r2SCAN+rVV10 with HSE06 band edges run on PbTiO₃(100) [P4mm]/CsPbBr₃(110) [Pm-3m] junction finished: VBO (film relative to the substrate) = -1.23 eV